DFT results

bare (100) face of TiN, reaction WF6 → WF5* + F* at a full inhibitor layer of butanethiol (bound by BuSH → C4H9S* + ½ H2; 5.6 per nm²), 1.78 nm² surface unit cell, gas-phase pressure of 10 Pa by transition-state theory on rev-vdW-DF2//r2SCAN+rVV10 (remark: not checked against measurements; an unconfirmed saddle; other bonds change too; the inhibitors move aside, over an unknown barrier; the reference layer relaxed to a lower form; with estimated vibrations) => common logarithm of the rate coefficient for the reverse process (per second) at 400 °C 1.7
clean W(110), reaction MoF6 → MoF5* + F* at a full inhibitor layer of acetylacetone (enol) (bound by Hacac → C5H7O2* + ½ H2; 2.7 per nm²), 1.48 nm² surface unit cell, gas-phase pressure of 10 Pa by transition-state theory on rev-vdW-DF2//r2SCAN+rVV10 (remark: not checked against measurements; each molecule is taken to wait as the bound ion; from a constrained structure, not a true saddle; the inhibitors move aside, over an unknown barrier; the rate leaves out the wait in a deeper state, so may be far too fast; the top may be a constrained point on the way into the layer; with estimated vibrations) => common logarithm of the rate coefficient for the reverse process (per second) at 400 °C 1.4
clean Cu(111), reaction Hf(NMe2)4 → C8H23HfN4* + H* (by C-H scission; Hf(NMe2)4 = tetrakis(dimethylamido)hafnium) at a full inhibitor layer of diethyl sulfide (bound by Et2S → C4H9S* + ½ H2; 2.7 per nm²), 1.48 nm² surface unit cell, gas-phase pressure of 10 Pa by transition-state theory on optB88-vdW//r2SCAN+rVV10 (remark: not checked against measurements; a product has no bond to the surface, and might desorb; the inhibitors move aside, over an unknown barrier; with estimated vibrations) => common logarithm of the rate coefficient for the reverse process (per second) at 250 °C 10.4
clean Ru(0001), reaction HfCp(NMe2)3 → C11H22HfN3* + H* (by C-H scission; HfCp(NMe2)3 = (cyclopentadienyl)tris(dimethylamido)hafnium) at a full inhibitor layer of N,N-dimethylaniline (bound by PhNMe2 → C8H10N* + ½ H2; 1.9 per nm²), 1.57 nm² surface unit cell, gas-phase pressure of 10 Pa by transition-state theory on r2SCAN+rVV10 (remark: not checked against measurements; a product has no bond to the surface, and might desorb; with estimated vibrations) => common logarithm of the rate coefficient for the reverse process (per second) at 250 °C 7.6